Calculated properties

Q: What does a photodiode's simulation (drift-diffusion, with HSE06's gap and AMSET on r2SCAN's bands) give for ZrTaN₃ (#148) (wavelength: 355, thickness: 2000, diameter: 80, bias: 5, gap: HSE06, bands: semilocal)?
A: The photodiode 3 dB bandwidth is 1.71 GHz, the quantum efficiency η at λ = 355 nm is 100 %, the product of 3 dB bandwidth and QE is 1.71 GHz and the photocurrent density at saturation is 1311.0 A/cm².

Q: What does r²SCAN give for the (210) surface plane of Sr₄TiNb₃O₁₂ (#229)?
A: The surface energy per unit area is 1.54 J m⁻².

Q: What does r²SCAN give for ScTi4N5 (C2/m)?
A: The density is 5.19 g/cc, the decomposition energy (negative if stable) is 6 meV atom⁻¹, the E_coh per atom is 6.66 eV atom⁻¹ and the electronic DOS g(E_F) is 0.35 per eV per atom.

Q: What does r²SCAN give for LaB₃O₆ (#5)?
A: The net spin moment is 0.00 Bohr magnetons per atom.

Q: What does r2SCAN+U give for HoCu₃CrTi₃O₁₂ (#1)?
A: The rigidity modulus is 63 GPa and the Young's modulus is 167 GPa.

Q: What does an independent-particle absorption spectrum (r2SCAN, shifted to HSE06's gap) give for RaSc₂O₄ (#62)?
A: The static birefringence Δn (IPA) is 0.056, the spread in the absorption edge across light polarizations is 0.20 eV, the index of refraction n(λ → ∞) at the independent-particle level is 2.04, the high-frequency dielectric constant ε_∞ in the independent-particle approximation is 4.16, the α(589 nm) is 0.00 per μm and the birefringence Δn at 589 nm for a photon energy below the direct gap is 0.059.

Q: What does r2SCAN+rVV10 give for GePo (P213)?
A: The density is 8.05 g/cc, the decomposition energy (negative if stable) is 120 meV atom⁻¹ and the E_coh per atom is 3.14 eV atom⁻¹.

Task: estimate the r²SCAN result for Mg₂SnO₄ (#65).
Answer: density 4.73 g/cc, decomposition energy (negative if stable) 124 meV atom⁻¹ and E_coh per atom 4.97 eV atom⁻¹
Measurements on Mg2SnO4 (Fd-3m) find a density of 4.74 g/cm³.